| Compound | Symmetry | System | experimental value | Theory | Remark | Result |
|---|---|---|---|---|---|---|
| triclinic ZnCrP$_2$O$_7$ | P$\bar{1}$, no. 2 | at 300 K | - | r2SCAN+U | - | phononic part of the thermal conductivity 2.8 W/m-K; κ$_{lat}$ without phonon-isotope scattering 2.8 W/m-K; phonon thermal conductivity for a grain size of 100 nm 2.4 W/m-K; lattice thermal diffusivity (D$_{lat}$) 1.1 mm²/s; volumetric heat capacity at constant volume 2.47 MJ/(m³ K); heat-capacity-weighted mean anharmonic linewidth relative to frequency (%) 2.6 |
| 4H-BaRhO3 | P63/mmc | - | - | r2SCAN | - | ΔE$_f$ -1.85 eV atom⁻¹ |
| MgSc2O4 | Fd-3m | - | - | r2SCAN | - | averaged Mg self-IFC 156 N/m; averaged Sc self-IFC 285 N/m; averaged O self-IFC 192 N/m |
| orthorhombic CaTi$_2$SnO$_6$ | Amm2, no. 38 | at 600 K | - | r2SCAN | - | frequency at 50% cumulative lattice thermal conductivity for 100 nm grains 84 cm^-1; frequency at 90% cumulative lattice thermal conductivity for 100 nm grains 523 cm^-1 |
| orthorhombic InSbS$_3$ | Pnma, no. 62 | conduction electrons | - | r2SCAN + SOC | - | maximum PF/τ at 300 K 5.5 ×10¹⁰ W/(m K² s); maximum PF/τ at 600 K 14 ×10¹⁰ W/(m K² s); maximum PF/τ at 900 K 24 ×10¹⁰ W/(m K² s) |
| ZnSnAsP | Cc | - | - | r2SCAN | signs depend on the cell's orientation | piezoelectric polarisation per unit strain, e$_{31}$ 0.06 C/m²; piezoelectric polarisation per unit strain, e$_{32}$ -0.05 C/m²; piezoelectric polarisation per unit strain, e$_{33}$ 0.00 C/m²; piezoelectric polarisation per unit strain, e$_{35}$ -0.01 C/m² |
| orthorhombic Sr$_2$YAlTe$_5$ | Cmc2$_1$, no. 36 | - | - | r2SCAN+rVV10 | without LO-TO splitting | highest optical phonon frequency at Γ 363 cm^-1 |
| tetragonal strontium zirconium trioxide | I4/mcm, no. 140 | - | - | r2SCAN | has imaginary modes | high-frequency dielectric constant 4.25; index of refraction 2.06; refractive index anisotropy (Δn) 0.027; sub-bandgap reflectance 0.120; electronic polarisability 8.64 Å³ per formula unit; maximum polar-mode LO frequency ω$_{LO}$ 742 cm^-1 |
| 9R-BaMnO3 | R-3m | - | - | r2SCAN+U and HSE06 | - | high-frequency dielectric constant 5.21; ε$_{ionic}$ 15.0; index of refraction 2.28; refractive index anisotropy (Δn) 0.332; sub-bandgap reflectance 0.153; electronic polarisability 9.05 Å³ per formula unit |
| tetragonal ThIrSi$_3$ | I4mm, no. 107 | - | - | r2SCAN | - | a-axis plasma energy 4.2 eV; plasma energy along the c axis 2.8 eV |
| tetragonal ordered Ba$_{0.875}$Sr$_{0.125}$TiO$_3$ | I4mm, no. 107 | free holes | - | HSE06 + SOC | - | S at carrier concentration 1e+18 cm⁻³ and T = 900 K 748 μV/K; S at carrier concentration 1e+19 cm⁻³ and T = 900 K 550 μV/K; S at carrier concentration 1e+20 cm⁻³ and T = 900 K 352 μV/K; S at carrier concentration 1e+21 cm⁻³ and T = 900 K 159 μV/K |
| trigonal Ga$_2$Cr$_4$O$_9$ | P$\bar{3}$c1, no. 165 | - | - | r2SCAN+U and HSE06 | - | high-frequency dielectric constant 4.74; ε$_{ionic}$ 6.52; index of refraction 2.18; refractive index anisotropy (Δn) 0.007; sub-bandgap reflectance 0.137; electronic polarisability 19.3 Å³ per formula unit |
| trigonal InSnSe | P$\bar{3}$m1, no. 164 | at 600 K | - | r2SCAN+rVV10 | - | median velocity of phonons carrying heat along the best-conducting direction 1.2 km s⁻¹; κ-weighted median phonon lifetime for transport along the most conductive direction 8.3 ps |
| Zn2GeSiAs4 | I-4 | - | - | r2SCAN | - | averaged Zn self-IFC 108 N/m; averaged Ge self-IFC 190 N/m; averaged Si self-IFC 208 N/m; averaged As self-IFC 177 N/m |
| chalcopyrite zinc silicon diphosphide | I$\bar{4}$2d, no. 122 | free holes | - | r2SCAN + SOC | - | S at carrier concentration 1e+18 cm⁻³ and T = 300 K 466 μV/K; S at carrier concentration 1e+19 cm⁻³ and T = 300 K 285 μV/K; S at carrier concentration 1e+20 cm⁻³ and T = 300 K 150 μV/K; S at carrier concentration 1e+21 cm⁻³ and T = 300 K 54 μV/K |
| LiCaPO4 | P31c | - | - | r2SCAN | has imaginary modes | phonon ω$_{min}$ (imaginary modes negative) -45 cm^-1; max. phonon frequency 1143 cm^-1; highest LO phonon frequency at Γ 1143 cm^-1 |
| rhombohedral Zn$_3$GaAlSe$_6$ | R3, no. 146 | at 300 K | - | r2SCAN | - | κ$_{ph}$ ∥ a 6.2 W/m-K; κ$_L$,b 6.2 W/m-K; c-axis phonon thermal conductivity k$_{ph}$ 7.1 W/m-K |
| Ba3SrGe2 | Ibam | - | - | HSE06 + SOC | - | Seebeck coefficient S of the undoped material at 300 K -198 μV/K; Seebeck coefficient S of the undoped material at 600 K -93 μV/K; Seebeck coefficient S of the undoped material at 900 K -47 μV/K |
| orthorhombic TlClO$_4$ (thallous perchlorate) | Pnma, no. 62 | - | refractive index 1.6427 (at 589 nm, least principal value) | r2SCAN | - | high-frequency dielectric constant 2.75; ε$_{ionic}$ 7.76; index of refraction 1.66; refractive index anisotropy (Δn) 0.008; sub-bandgap reflectance 0.061; electronic polarisability 8.81 Å³ per formula unit |
| tetragonal ZnBe$_3$O$_4$ | I$\bar{4}$2m, no. 121 | - | - | r2SCAN | - | phonon free energy F$_{ph}$(50 K) 99 meV per atom; phonon free energy F$_{ph}$(100 K) 98 meV per atom; phonon free energy F$_{ph}$(200 K) 95 meV per atom; phonon free energy F$_{ph}$(298 K) 87 meV per atom; phonon free energy F$_{ph}$(600 K) 33 meV per atom; phonon free energy F$_{ph}$(1000 K) -90 meV per atom |
| Ba2OTe | Cmcm | - | - | r2SCAN+rVV10 | without LO-TO splitting | highest optical phonon frequency at Γ 349 cm^-1 |
| orthorhombic AgSbO(SeO$_3$)$_2$ | Cmcm, no. 63 | - | - | r2SCAN and r2SCAN+rVV10 | has imaginary modes | static dielectric constant ε$_0$ 10.8 |
| monoclinic Ba$_6$Te$_5$Se | C2/m, no. 12 | free holes | - | HSE06 + SOC | - | S at carrier concentration 1e+18 cm⁻³ and T = 900 K 646 μV/K; S at carrier concentration 1e+19 cm⁻³ and T = 900 K 448 μV/K; S at carrier concentration 1e+20 cm⁻³ and T = 900 K 256 μV/K; S at carrier concentration 1e+21 cm⁻³ and T = 900 K 99 μV/K |
| rhombohedral ordered In$_{0.5}$Al$_{0.5}$BO$_3$ | R$\bar{3}$, no. 148 | - | - | r2SCAN | - | shortest B–O distance 1.38 Å; shortest Al–O distance 1.91 Å; shortest In–O distance 2.19 Å |
| Na5Nd4Si4O16F | I-4 | - | - | r2SCAN | - | root-mean-square displacement of Na along one axis at 0 K 0.074 Å; root-mean-square displacement of Nd along one axis at 0 K 0.032 Å; root-mean-square displacement of Si along one axis at 0 K 0.041 Å; root-mean-square displacement of O along one axis at 0 K 0.060 Å; root-mean-square displacement of F along one axis at 0 K 0.067 Å |
| wolframite-type scandium orthotantalate | P2/c, no. 13 | - | - | r2SCAN | - | Raman shift of the strongest line 629 cm^-1; integrated intensity of the strongest Raman line as a percentage of the total 14; scattering efficiency of the strongest Raman-active phonon 140 ×10⁻⁹ per cm per sr; Raman efficiency summed over all modes 1000 ×10⁻⁹ per cm per sr; directionally averaged high-frequency permittivity 4.66 |
| orthorhombic ordered Mg$_{0.5}$Hg$_{0.5}$Te | Pmn2$_1$, no. 31 | conduction electrons | - | HSE06 + SOC | - | S at carrier concentration 1e+18 cm⁻³ and T = 600 K -310 μV/K; S at carrier concentration 1e+19 cm⁻³ and T = 600 K -137 μV/K; S at carrier concentration 1e+20 cm⁻³ and T = 600 K -45 μV/K |
| orthorhombic ZrNbO$_4$F | P222$_1$, no. 17 | - | - | r2SCAN | - | Kurtz–Perry effective second-harmonic generation coefficient d$_{KP}$ 1.08 pm/V; largest second-harmonic generation d coefficient for all-parallel polarisations 1.48 pm/V; Miller δ 0.031 pm/V |
| trigonal ZnTa$_2$O$_6$ (zinc tantalate) | P321, no. 150 | at 600 K | - | r2SCAN | - | κ$_{ph}$ ∥ a 2.7 W/m-K; κ$_L$,b 2.7 W/m-K; c-axis phonon thermal conductivity k$_{ph}$ 3.4 W/m-K |
| Ag2In2TeSe3 | C2 | electrons | - | r2SCAN + SOC | The undoped crystal's own electrons and holes change the coefficient by 10 μV/K or more up to 10¹⁸ per cm³ at 900 K, and the second set's often at heavier doping and lower temperature too. Those values hang on the gap, and on giving electrons and holes the same relaxation time. r2SCAN usually makes a gap too narrow. HSE06 gives these bands a gap of 0.85 eV | maximum PF/τ at 300 K 0.93 ×10¹⁰ W/(m K² s); maximum PF/τ at 600 K 2.6 ×10¹⁰ W/(m K² s); maximum PF/τ at 900 K 4.9 ×10¹⁰ W/(m K² s) |
| monoclinic CsVP$_2$S$_7$ | C2, no. 5 | - | - | r2SCAN | - | averaged Cs self-IFC 20 N/m; averaged V self-IFC 154 N/m; averaged P self-IFC 362 N/m; averaged S self-IFC 155 N/m |
| hexagonal SrAgSb | P6$_3$/mmc, no. 194 | - | - | r2SCAN and r2SCAN+rVV10 | - | static dielectric constant ε$_0$ 23.5 |